Calculations on substitutional Ga on the Al site (Ga_Al) (site 2 of 4) in Al8As7Sb [C2] (1 out of 16) with DFT-r2SCAN yield an a of 12.83 angstrom, a unit-cell parameter b of 5.738 angstrom, a lattice constant c of 11.47 angstrom, a doped-site bond distance d_avg, averaged over the 4 nearest neighbours of 2.501 angstrom and a relative variation of the volume per atom of -0.057 %. Calculations on an AsCuSiZr(100) slab [P4/nmm] (d_slab = 9.1 Å) with DFT-r2SCAN yield an E_vac − EF of 4.55 eV. With DFT-r2SCAN, we obtain for a ReRu3(0001) slab [P6_3/mmc] (d_slab = 6.5 Å) a mean density of states in a window of roughly ±0.2 eV centred on EF of 0.696 states/eV per atom. With DFT-r2SCAN, we obtain for GeMg4O8Zr [I-4] a formation enthalpy of -2.78 eV per atom. With DFT (LDA), we obtain for substitutional C on the Ge site (C_Ge) in a sheet of GeSe (in-plane εxx = εyy = +0.75%, 1/16 substitution) a calculated largest spacing between adjacent energy levels near the Fermi level of 0.876 eV and a calculated HOMO-LUMO gap of 0.876 eV. Calculations on a sheet of Sn2GeSSe5 with DFT-HSE06 (remark: doubtful) yield an IP of 6.52 eV. Calculations on a neutral Li-on-In antisite defect (Li_In) in InLi [Pm-3m] (32-atom supercell, Li-rich conditions) with DFT-PBEsol yield a defect formation enthalpy ΔHf of -0.48 eV. With DFT-PBE, we obtain for CSi3Ta4 [Pm-3m] (remark: doubtful: the cell and its end members may not have kept one structure) an energy of mixing ΔE_mix (reference states: TaC and TaSi, both in space group Fm-3m) of 302.4 meV atom⁻¹. With PET-OMat-S+D3(BJ) (machine-learned potential), we obtain for Cd3HgSSe3 [R3m] an atomic volume of 28.0 Å³ per atom. Calculations on substitutional Pd on the Pt site (Pd_Pt) (5-fold site) in MoPt2Si3 [Pmc2_1] (25% Pd doping) with DFT-PBE yield a mean density of states in a window of roughly ±0.4 eV centred on EF of 0.215 states/eV per atom. With vdW-DF-cx, we obtain for Al2FeIr [Fm-3m] a mean density of states in a window of roughly ±0.2 eV centred on EF of 0.649 states/eV per atom, an average electron speed at the Fermi level of 3.967 10⁵ m/s, a spin polarisation near the Fermi level of -25.51 % and a highest spin magnetic moment among all atomic sites of 0.203 μ_B. Calculations on substitutional Si on the Bi site (Si_Bi) (4-fold site) in a sheet of Bi2OS2 (1 out of 8) with HSE03 (remark: doubtful) yield an E_vac − EF of 3.52 eV. With DFT-PBE, we obtain for a Fe2O3(0001) slab [R-3c] (d_slab = 8.9 Å) (remark: doubtful) a mean density of states in a window of roughly ±0.2 eV centred on EF of 0.888 states/eV per atom and a spin polarisation near the Fermi level of -70.53 %. With DFT-r2SCAN, we obtain for a rocksalt AlAs(001) slab [Fm-3m] (d_slab = 10.5 Å) a mean density of states in a window of roughly ±0.2 eV centred on EF of 0.359 states/eV per atom. Calculations on the (110) face of orthorhombic tridymite (O2Si) [C222_1] (d_slab = 4.4 Å) with HSE06@PBE yield a CBM depth below vacuum of 2.50 eV. When O2Si (amorphous) is measured, the electron affinity is 0.9 eV (298 K). Calculations on a HfO4Ti(100) slab [C2/m] (d_slab = 5.0 Å) with DFT-PBEsol yield an IP of 5.97 eV. Calculations on a F4Pt(110) slab [Fdd2] (d_slab = 13.5 Å) with DFT-PBE yield an E_vac − EF of 8.29 eV. With DFT-PBEsol, we obtain for a marcasite P2Ru(100) slab (d_slab = 5.1 Å) a ⟨dNN⟩ of 2.231 angstrom, a slab thickness between the outermost nuclei of 4.019 angstrom and a shortest nearest-neighbor distance of 2.220 angstrom. Calculations on Cs2Li2O4Si [P-1] with MACE-MPA-0 (machine-learned potential) yield a formation enthalpy of -2.29 eV per atom. Calculations on an AsIn3P2(11-20) slab [P3m1] (d_slab = 8.5 Å) with DFT-r2SCAN yield a ⟨dNN⟩ of 2.547 angstrom, a slab thickness between the outermost nuclei of 7.075 angstrom and a shortest nearest-neighbor distance of 2.518 angstrom. Calculations on Ge2SbScSe5 [P3m1] with DFT-PBE yield a direction-averaged hole mass mh (harmonic mean) of 0.806 m₀. With PET-MAD-S 1.6 (machine-learned potential), we obtain for a Cs2F6InSc(110) slab [Fm-3m] (d_slab = 10.0 Å) a specific surface energy of 0.22 J m-2. Calculations on the (11-20) surface of MgZnO2 [R-3m] (5.9 Å film) with DFT-PBE yield a calculated energy band gap of 1.05 eV. In the lab, Mg0.5Zn0.5O (alloy) shows a band gap of 4.5 eV (film). With DFT-PBE, we obtain for Te substituting for I in LiI [P63mc] (1 in 18) a net spin magnetization integrated over the cell of 1 μ_B and a highest spin magnetic moment among all atomic sites of 0.327 μ_B.